Simulation summary

The (110) face of orthorhombic Ba$_5$Mg$_2$ in Ibam (terminated by half a plane of Ba over Mg) was studied in r²SCAN, where its γ$_{surf}$ equals 0.40 J m⁻².
N on Se's site in Sr2GaAlSe5 in Cmc21 (site 4a at 0 0.31 0.29, in the growth that favours it most) was studied in r2SCAN+rVV10 with HSE06 band edges, where its E$_{form}$ (E$_F$ at midgap) equals 2.62 eV.
orthorhombic Ba$_2$S$_4$Si in Pnma was studied in r2SCAN+rVV10, where its closest Si–S contact distance equals 2.10 Å and its closest Ba–S contact distance equals 3.09 Å.
A substitutional Cl impurity at the O site in cubic Dy$_2$O$_3$ in Ia$\bar{3}$ was studied in r2SCAN with HSE06 band edges (remark: further charges may be stable), where its N$_{unpaired}$ (q = +1) equals 0.00 and its N$_{unpaired}$ (q = 0) equals 1.
Within r2SCAN+rVV10, rhombohedral Ni$_3$PtSe$_8$ in R$\bar{3}$m is found to have an exfoliation energy of 22.7 meV/Å², an exfoliation energy E$_{exf}$ of 83 meV atom⁻¹ and an exfoliation energy relative to a lower-energy bulk stacking of 27.4 meV/Å².
Within r2SCAN+rVV10 with HSE06 band edges, a substitutional Se impurity at the S site in orthorhombic PdS$_2$ in Pbca (Δμ at the growth limit of lowest defect ΔH$_f$) is found to have an E$_f$(q = 0, E$_F$ = E$_{VBM}$) of 0.09 eV.
Within r²SCAN, a Ge–Si defect pair ($\mathrm{Ge_{Si}}$–$\mathrm{Si_{N}}$) in beta-N$_4$Si$_3$ (remark: Ge_Si–Si_N(+1) can rearrange into a lower defect; the host may rearrange around Ge_Si–Si_N(+1); Ge_Si–Si_N(0) can rearrange into a lower defect; Ge_Si–Si_N can rearrange into a lower defect) is found to have a metastable trap level E$_t$ − E$_v$ (+1/0) of 1.81 eV.
Within r2SCAN+rVV10, the (010) face of orthorhombic Cl$_5$PuRb$_2$ in Pnma (terminated by Rb over Cl, from the bulk band edges) is found to have a valence band maximum below the vacuum level of 4.45 eV.
The (210) surface of NiO in Fm-3m (ending in NiO over NiO, from the bulk band edges) was studied in r2SCAN+U, where its valence band maximum below the vacuum level equals 5.54 eV. Experiment gives NiO (Fm-3m) an ionisation energy of 5.4 eV.
monoclinic KVO$_2$(SO$_4$)·3H$_2$O in P2$_1$ was studied in r²SCAN, where its volume per atom equals 10.4 Å³/atom.
Within r²SCAN, a S–vacancy defect pair ($\mathrm{S_{O}}$–$\mathrm{V_{Hf}}$) in baddeleyite-type HfO$_2$ (remark: S_O–v_Hf can rearrange into a lower defect; the host may rearrange around v_Hf(-2)) is found to have a pairing energy (isolated defects minus complex) for ($\mathrm{S_{O}}$–$\mathrm{V_{Hf}}$)$^{-2}$ formed from $\mathrm{S_{O}}^{0}$ + $\mathrm{V_{Hf}}^{-2}$ of 4.75 eV.
The (100) face of monoclinic Ag$_2$F$_{14}$ZnZr$_2$ in C2/m (terminated by F (out of AgF$_3$) over AgF$_2$ (out of AgF$_3$) and Zr, from the bulk band edges) was studied in HSE, where its EA equals 6.42 eV.